Simulation summary

V4Mo5 (I4/mmm) | vdW-DF-cx (remark: doubtful: it includes the strain energy of another functional's geometry) | ΔH<sub>f</sub>: -0.13 eV per atom